First-principles data

With evGW0@PBEsol, we obtain for a Ba_Sr center (site 1 of 2) in α-SrSiO3 (1 out of 6) a computed widest gap near the Fermi level of 7.224 eV and a computed gap between filled and empty levels of 7.224 eV.
With RPA@r²SCAN, we obtain for V5S4 (I4/m) a formation energy of -1.06 eV/atom.
With DFT-PBEsol, we obtain for Rh7Pt (Immm) a computed band gap of 0.00 eV.
Calculations on BaAgSb (I41md) with DFT-HSE06 yield a computed band gap of 0.70 eV.
With DFT-HSE06, we obtain for the (001) surface plane of La2Ni3Si2 (C2/m) (thickness t = 11.9 Å) a work function of 3.61 eV.
With LAK, we obtain for a v_I^{0} center (site 2 of 2) in ThOI2 (R3m) (28-site supercell) (remark: doubtful) a net spin moment of the cell of 0.499 μB and a largest spin moment on one atom of 0.065 μB.
Calculations on a (110)-cut slab of Ti3Fe2Pd (about 8 Å thick, orientation given in the ordered crystal's axes, with cobalt in place of the outermost iron) with DFT-PBEsol yield a work function of 4.22 eV.
Calculations on KRuPb2O6 (P21/c) with DFT-PBEsol yield a formation energy of -1.15 eV/atom.
With DFT-r2SCAN, we obtain for Cd2Hg4S5Te (P3) a volume of 27.3 Å³/atom.
With DFT-PBEsol, we obtain for Mn8FeCoPt6 (Fmmm) (remark: not the ground state) a magnetic moment of 2.15 μB/atom.
Calculations on a neutral Cu-on-Y antisite in Y2Ni2Cu3 (C2/m) (28-atom cell) with DFT-PBEsol yield a density of states within about 0.4 eV of the Fermi level of 0.587 states/eV per atom.
With DFT (LDA), we obtain for the (101) surface plane of MgZr (P4/nmm) (thickness t = 8.7 Å) a density of states within about 0.2 eV of the Fermi level of 1.041 states/eV per atom.
Calculations on Ba substituting for Y in YInSe2 (R-3m) (1 in 7) with revTPSS (remark: doubtful: it includes the strain energy of another functional's geometry) yield a substitution energy of 1.18 eV.
With vdW-DF-C09, we obtain for Co3Al2B2 (Cmmm) a computed band gap of 0.00 eV.
Calculations on the (10-10) surface plane of In3SbTe2 (P-3m1) (thickness t = 11.2 Å) with DFT-r2SCAN yield a mean distance to the nearest neighbour of 2.951 Å, a distance between the film's outermost nuclei of 10.27 Å and a shortest distance between two atoms of 2.889 Å.
Calculations on a Sb_Al center in AlN (1 out of 36) with vdW-DF-cx (remark: doubtful: it includes the strain energy of another functional's geometry) yield a substitution energy of 7.00 eV.
Calculations on a Cd_Nb center in wolframite-type InNbO4 (1 out of 4) with DD-r²SCANH yield a computed widest gap near the Fermi level of 2.436 eV, a computed gap between filled and empty levels of 1.202 eV, a net spin moment of the cell of 3 μB and a largest spin moment on one atom of 0.879 μB.
With DFT-r2SCAN, we obtain for Au2Cu2SnSb (I4mm) a density of states within about 0.4 eV of the Fermi level of 0.314 states/eV per atom.
Calculations on HgTeCl (P-1) with rVV10 yield a bulk modulus of 24 GPa.
With DFT-r2SCAN, we obtain for a Be_Ga center in ordered In0.5Ga0.5P0.25As0.75 (P-4m2) (1 out of 8) a substitution energy of 0.87 eV.
Calculations on Mg2AsN3 (Cmc21) with DFT-HSE06 yield a computed widest gap near the Fermi level of 4.156 eV and a computed gap between filled and empty levels of 4.156 eV.
With BEEF-vdW, we obtain for the (010) surface plane of RhNbO4 (P2/c) (thickness t = 17.1 Å) an electron affinity of 6.09 eV.
Calculations on the (100) surface plane of BiGaO3 (Pnma) (thickness t = 8.4 Å) with DFT-HSE06 yield a surface energy of 0.67 J/m2.
With DFT-r2SCAN, we obtain for an Al_As center in Ni7GaAs2 (I4/mmm) (1 out of 10) a density of states within about 0.4 eV of the Fermi level of 0.568 states/eV per atom.